Q: What does B3PW91 give for FrK2NbO4 (space group I-42m) (+3% shear strain between [110] and [001])?
A: The computed band gap is 5.50 eV.

Q: What does r2SCAN give for hexagonal Laves phase Os2Y (+3.6% biaxial strain in the (0001) plane, other dimensions held)?
A: The mean distance to the nearest neighbour is 2.833 Å, the shortest distance from Y to its first shell of neighbours is 3.185 Å and the longest distance from Y to its first shell of neighbours is 3.368 Å.